Rh<sub>3</sub>Sn<sub>2</sub>Ge [No. 63] / r²SCAN / G-modulus 50.8 GPa / Young modulus 138 GPa / Poisson ratio (ν) 0.35 / ρ 9.67 g/cm3 / K 157 GPa / Ranganathan–Ostoja-Starzewski anisotropy index 3.0
YAgAu<sub>2</sub> [No. 225] / r²SCAN / G-modulus 15.3 GPa / Young modulus 43.8 GPa / Poisson ratio (ν) 0.43 / ρ 12.1 g/cm3 / K 102 GPa / Ranganathan–Ostoja-Starzewski anisotropy index 4.9
V2Rh5Pt5 [C2/m] / r²SCAN / G-modulus 137 GPa / Young modulus 353 GPa / Poisson ratio (ν) 0.29 / ρ 15.5 g/cm3 / K 274 GPa / Ranganathan–Ostoja-Starzewski anisotropy index 0.36
SrZnOSe [No. 186] / r²SCAN / G-modulus 30.8 GPa / Young modulus 79.4 GPa / Poisson ratio (ν) 0.29 / ρ 4.98 g/cm3 / K 61.6 GPa / Ranganathan–Ostoja-Starzewski anisotropy index 0.06
RbNa<sub>2</sub>Ag<sub>3</sub>Sb<sub>2</sub> [No. 166] / r²SCAN+rVV10 / G-modulus 17.3 GPa / Young modulus 43.1 GPa / Poisson ratio (ν) 0.24 / ρ 5.32 g/cm3 / K 27.5 GPa / Ranganathan–Ostoja-Starzewski anisotropy index 0.62
Ni6Ge2As [P-62m] / r²SCAN / G-modulus 45.3 GPa / Young modulus 125 GPa / Poisson ratio (ν) 0.38 / ρ 8.83 g/cm3 / K 172 GPa / Ranganathan–Ostoja-Starzewski anisotropy index 4.5
C<sub>4</sub>H<sub>14</sub>Br<sub>4</sub>N<sub>2</sub>Pd [No. 14] / r²SCAN+rVV10 / G-modulus 9.0 GPa / Young modulus 23.4 GPa / Poisson ratio (ν) 0.31 / ρ 3.06 g/cm3 / K 19.6 GPa / Ranganathan–Ostoja-Starzewski anisotropy index 0.98
LaSc2Ag2 [P4/mbm] / r²SCAN / G-modulus 24.4 GPa / Young modulus 65.1 GPa / Poisson ratio (ν) 0.33 / ρ 6.49 g/cm3 / K 65.0 GPa / Ranganathan–Ostoja-Starzewski anisotropy index 0.97
SrCrNiP<sub>2</sub> [No. 119] / r²SCAN / G-modulus 46.5 GPa / Young modulus 117 GPa / Poisson ratio (ν) 0.25 / ρ 4.87 g/cm3 / K 77.1 GPa / Ranganathan–Ostoja-Starzewski anisotropy index 0.60
HoTl [No. 221] / r²SCAN / G-modulus 19.5 GPa / Young modulus 53.1 GPa / Poisson ratio (ν) 0.36 / ρ 11.6 g/cm3 / K 62.7 GPa / Ranganathan–Ostoja-Starzewski anisotropy index 3.2
CaRhGe3 [I4mm] / r²SCAN / G-modulus 32.9 GPa / Young modulus 88.4 GPa / Poisson ratio (ν) 0.34 / ρ 6.21 g/cm3 / K 92.8 GPa / Ranganathan–Ostoja-Starzewski anisotropy index 0.03
V3CrAl [C2/m] / r²SCAN / G-modulus 67.0 GPa / Young modulus 171 GPa / Poisson ratio (ν) 0.28 / ρ 5.61 g/cm3 / K 128 GPa / Ranganathan–Ostoja-Starzewski anisotropy index 0.13